DFT results

At the r2SCAN+rVV10 level, Hf(OtBu)4 adsorbed on amorphous HfO2 with 6.7 OH per nm² (coverage 0.42 per nm², intact) (remark: one small patch, and a learned potential made the glass) shows a deformation energy of the surface of 2.00 eV, a deformation energy of the adsorbate of 2.38 eV, an interaction energy of the deformed adsorbate and surface of -6.88 eV and a nonlocal dispersion term of the adsorption energy of -1.33 eV. According to PBEsol + Boltzmann transport with a constant relaxation time, Heusler Ni<sub>2</sub>NbGa (r²SCAN geometry) (remark: the same calculation in r2SCAN missed its lab check on Hall coefficients for a constant mean free path; the lattice has imaginary phonons at 295 K in one or more functionals) has an ordinary weak-field Hall coefficient at 295 K (negative if electron-like) of 1.66 ×10⁻¹⁰ m³/C. At the optB88-vdW//rev-vdW-DF2 level, WOF2 adsorbed on Si-terminated tetragonal WSi2(112) (remark: the same calculation in rev-vdW-DF2 missed its lab check; some starts fell apart, so it may be short-lived) shows an adsorption energy (negative if bound) of -3.40 eV and a formation energy (against W(s), HF(g), H2O(g) and H2(g)) of -2.27 eV. At the ωB97M-V//ωB97X-D3(BJ) level, the electron-induced loss of a singly charged bromine cation from gas-phase SiH<sub>2</sub>Br leaving neutral SiH<sub>2</sub> and 2 free electrons (remark: not checked against measurements) shows a thermochemical threshold energy at 0 K of 14.55 eV. According to r2SCAN-D4/SMD//B3LYP-D4, the aqueous cleavage of the Si-N bond of Si(NH2)3-NHSiH3 (a cluster model of silicon nitride) by water (helped by H2SO4) (3 further explicit waters, etchant at 1 mol/L, its parts already together, associative path) (remark: this method missed its lab check; the change with temperature is unreliable; probably overstates the barrier, as another protonated group would leave first; another path, with a much lower barrier, may be taken instead; ωB97M-V's Si-N barriers are far below those from measured etch rates) has a log10 of the Eyring rate per bond in s⁻¹ (80 °C, 1 mol/L of preassociated etchant) of 7.0 and a log10 of the Eyring rate per bond in s⁻¹ (160 °C, 1 mol/L of preassociated etchant) of 8.0. According to rev-vdW-DF2 on r2SCAN+rVV10 geometries, one vanadium atom on a suspended hexagonal BN single layer containing a double vacancy (remark: not checked against measurements; leaving the opening costs more) has a barrier to pass through the sheet from where it lands of 0.59 eV. At the r2SCAN+rVV10//rev-vdW-DF2 level, the reaction SiH3SiH2SiH2* → SiH2SiH2* + SiH3* on Si/Ti-terminated C54-TiSi2(131) (axes a < b < c) (remark: the same calculation in rev-vdW-DF2 missed its lab check; a bond is so stretched that an adsorbate may be little more than its pieces; the path may not begin at the reactant's pose) shows an activation barrier from the adsorbed reactant of 0.61 eV. According to B3LYP-D4/C-PCM with no outer waters, the [Zn(CH<sub>2</sub>N<sub>5</sub>)(OH)(H<sub>2</sub>O)<sub>2</sub>] species in an aqueous medium (distorted tetrahedral, singlet, ligand bound by 1 ring N; ligand, in any protonation state: 5-aminotetrazolate) has a highest harmonic wavenumber of 3815 cm-1. At the transition-state theory on optB88-vdW//r2SCAN+rVV10 level, aniline adsorbed on amorphous InGaZnO4 with 6.9 OH per nm² (1.16 nm² cell, gas at 10 Pa) (remark: not checked against measurements; one patch of a glass that a learned potential made; the slab has a lower form) shows a log10 of the equilibrium fractional coverage by the intact molecule, ignoring reactions (250 °C) of -4.1. According to ωB97M-V//PBE0-D3(BJ), the gas-phase reaction MoBr3 → MoBr2 + Br has a bond dissociation enthalpy at 298 K of 307.6 kJ/mol, a Gibbs energy of reaction at 298 K and 1 bar of 267 kJ/mol, a Gibbs energy of reaction at 500 K and 1 bar of 237 kJ/mol and a Gibbs energy of reaction at 700 K and 1 bar of 208 kJ/mol. According to ωB97M-V/SMD//B3LYP-D4 with no outer waters, the [MoCl<sub>2</sub>(OH)(H<sub>2</sub>O)<sub>3</sub>] species in an aqueous medium (geometry: octahedral, multiplicity: 4) has a Wiberg bond order from Mo to Cl of 0.53, a Wiberg bond order from Mo to hydroxide of 0.67, a lowest Wiberg bond order from Mo to water of 0.26 and a highest Wiberg bond order from Mo to water of 0.33. At the HSE06 level, In on Al's site near the interface of amorphous Al2O3 on amorphous InGaZn4O7 (0.9 Å into the amorphous Al2O3 from interface 1, at a site bonded to 4 O) (remark: one site in one model; shallow levels aren't counted) shows a stable charge with the Fermi level at the VBM of amorphous InGaZn4O7 of 1 e and a stable charge with the Fermi level at the CBM of amorphous InGaZn4O7 of 0.00 e. According to a mean-field microkinetic model on rev-vdW-DF2 (worse than guessing on published processes), thermal ALD of Mo on Mo(110) from MoF5, then CH3CH(CH3)OH (doses: 10 Pa for 2 s then 100 Pa for 10 s, with 5 s purges) (remark: this model missed its lab check; no growth of Mo; that may be false, as this functional puts deposition too far uphill; the outcome rests on a by-product's vapour pressure, which is very unsure) has a net Mo growth per cycle (100 °C) of 0.00 atoms/nm². At the transition-state theory on HSE06-D3(BJ)//r2SCAN+rVV10 level, the reaction C(CH3)3* → H* + CH2C(CH3)2(g) (β-hydride elimination; the group's β H atom goes to a surface Ge atom that is two bonds from its site) at the two atoms of one dimer (Ge-C(CH3)3 and Ge-H) on otherwise unpassivated Si(001)-(2×1) with Ge in the topmost layer (2.36 nm² supercell) (remark: not checked against measurements; a spin crossing wasn't calculated; a state with two lone dangling bonds may have a lower, spin-polarized form) shows a log10 of the rate constant of crossing the barrier in s⁻¹ (400 °C) of -1.1, a log10 of the rate constant of crossing the barrier in s⁻¹ (600 °C) of 2.2, a log10 of the rate constant of crossing the barrier in s⁻¹ (800 °C) of 4.3 and a log10 of the rate constant of crossing the barrier in s⁻¹ (1000 °C) of 5.8. At the r2SCAN+rVV10//rev-vdW-DF2 level, CH<sub>3</sub>C(O)CHCHCHCH* → CH<sub>3</sub>C(O)CHCHCHC* + H* on Ru(0001) (remark: not checked against measurements) shows a reaction energy (each species adsorbed separately) of -0.38 eV. At the r2SCAN + T-matrix and Boltzmann transport level, Sn on P's site in zinc-blende GaP (F-43m) (charge -1, no free-carrier scattering, 1e20 defects/cm³, 300 K, relaxation-time approximation) (remark: this method missed its lab check on dopants that give free carriers; the defect's scattering is probably a little low) shows a phonon frequency (below which 50% of the heat is carried) of 1.4 THz and a phonon mean free path (below which 50% of the heat is carried) of 470 nm. According to r2SCAN+rVV10, the reaction O-H* + SiH3(NiPr2) → O-SiH3* + HNiPr2 (first ligand exchange) on hexagonal wurtzite ZnO(0001) surface hydroxylated with 5.6 bridge-bonded OH per nm² (1.08 nm² supercell) (remark: not checked against measurements; other bonds change too; the polar slab has an unscreened field) has an adsorption energy before reaction (negative if bound) of -1.44 eV. According to RPBE//rev-vdW-DF2, atomic N adsorbed on N/Ti-terminated TiN(100) (remark: the same calculation in rev-vdW-DF2 missed its lab check) has a formation energy (against NH3(g) and H2(g)) of 2.20 eV. According to LAK on r2SCAN geometries, an O atom (bonded to 2 In and 1 Ga at 1.94 to 2.12 Å) in amorphous indium-gallium oxide (3:1 In:Ga) (pristine, quenched model 4) (remark: such values missed their lab check; a learned potential made the glass) has a quadrupole coupling C_Q of ¹⁷O of 4.50 MHz. At the LDA on rescaled PBEsol geometries level, the cubic NiAl(430) surface (Pm-3m, cubic) (unreconstructed, vicinal to (110), second most stable step-edge termination (PBEsol, mid-range chemical potentials), lowest-coordinated atom 8-fold Ni, deficit of 0.5 Al atoms per period relative to bulk plus terraces) (remark: not checked against measurements) shows a surface energy (chemical potentials midway between the pure elements' limits) of 2.26 J/m². According to ωB97M-V//ωB97X-D3(BJ), the gas-phase dissociation SnMe2(OMe)⁺ → SnMe2⁺ + OCH3 (remark: not checked against measurements) has a dissociation energy at 0 K of 3.33 eV. At the ωB97M-V/SMD//B3LYP-D4 with 12 explicit outer waters level, [MnCl(H<sub>2</sub>O)<sub>5</sub>]²⁺(aq) ⇌ [MnCl(OH)(H<sub>2</sub>O)<sub>4</sub>]⁺(aq) + H⁺(aq) (remark: this method missed its lab check; the method's mean absolute error on like measurements is 1.6 log units) shows a pKa at 25 °C of 0.5 and a standard Gibbs energy of reaction at 25 °C of 2.9 kJ/mol. At the r2SCAN-D4/SMD//B3LYP-D4 with no outer waters and a literature proton hydration energy level, the half-reaction [RuF2(H2O)4]⁺(aq) + e⁻ → [RuF2(H2O)4](aq) (remark: the same calculation in ωB97M-V/SMD missed its lab check; the method's mean absolute error on like measurements is 0.26 V) shows a standard reduction potential vs SHE of -0.76 V. According to HISS, an extra H2O (molecular or dissociated to form two hydroxyls) in amorphous Ga<sub>2</sub>O<sub>3</sub> (at a site beside a void where it rests at charge 0 as two hydroxyls, with O bonded to Ga at 1.89 Å, Ga at 1.92 Å, and O bonded to Ga at 1.93 Å, Ga at 2.14 Å) (remark: a learned potential made the glass; not checked against measurements, and a related check on crystals missed; one site in one model) has an energy as two hydroxyls less that as the whole molecule of -1.04 eV. According to r2SCAN+rVV10, polar orthorhombic (Pca21) HfO<sub>2</sub> with Nb on 3.12% of the cation sites and N on 1.56% of the anion sites (σ = 0, single SQS configuration, Hf<sub>31</sub>NbO<sub>63</sub>N) (remark: not checked against measurements) has a mean optical permittivity of 4.84. According to ωB97M-V//ωB97X-D3(BJ), gaseous MoO2I2 (name: diiododioxomolybdenum) (remark: not checked against measurements; probably a little low, as the bonds to iodine come out too short) has a vertical electron affinity of 2.55 eV. At the HSE06 level, the C interstitial in 2H-AlN (net magnetization 0 μB (q = +2), 1 μB (q = +1), metastable geometry for q = +2) (remark: the carrier changes its orbital on the way; one vibration describes it poorly; such barriers missed their lab check, and real ones can be far lower) shows a Marcus capture barrier (hole capture at charge +1) of 0.08 eV. At the DD-PBE0 on r2SCAN geometries level, an additional iridium atom in the amorphous Al<sub>2</sub>O<sub>3</sub> matrix (q = -1 e, Fermi level in mid-gap, arithmetic mean over the global-minimum sites of the cells) (remark: not checked against measurements; a learned potential made the glass) shows a solution energy (against a free Ir atom) of -1.05 eV. According to r²SCAN, B substituting for Si at the (111) twin boundary in MnP-type NiSi (one solute atom per 1.14 nm²) (remark: not checked against measurements; the cut leaves faces that lie above the crystal's plain ones) has a Rice-Wang change in the work of separation per solute atom (negative if embrittling) (solute at its most stable site on either fracture surface) of -0.07 eV, a change in the work of separation per area (solute at its most stable site on either fracture surface) of -0.01 J/m² and a free-surface segregation energy from a substitutional site in bulk NiSi (negative if bound) (solute at its most stable site on either fracture surface) of -0.58 eV. According to r2SCAN+rVV10//rev-vdW-DF2, the reaction COOH* → CO* + OH* on Ru/Si-terminated CsCl-type RuSi(110) (remark: not checked against measurements) has a reaction energy (each species adsorbed separately) of -0.93 eV. According to r2SCAN-D4//ωB97X-D3(BJ), electron-impact dissociative attachment of FeI(CO) gas forming Fe(CO) and I⁻ (remark: not checked against measurements; a ground state's spin is unsure) has a thermochemical threshold energy at 0 K of 0.64 eV. At the LAK on r2SCAN geometries level, an O atom (bonded to 1 In and 3 Ga; 2.34 Å from the defect) at an O vacancy holding one H (charge +1; as H on metal; the missing O was bonded to 1 In and 3 Ga; nearest metals Ga at 2.1 Å, Ga at 2.1 Å, In at 2.2 Å, Ga at 2.4 Å and Ga at 3.2 Å) in amorphous indium-gallium oxide (1:2 In:Ga) (remark: such values missed their lab check; a learned potential made the glass) shows a quadrupole coupling C_Q of ¹⁷O of 2.96 MHz.